First-principles data

Calculations on MnC₁₈N₅H₁₆O₄ (P1̄) (ε_[001] = +4.5%, uniaxial) with rVV10 yield a largest single-site spin moment (m_max) of 3.204 μB, a strain-induced change in total energy of 1.661 meV per atom and an axial stress under uniaxial loading (tensile positive) of 0.996 GPa.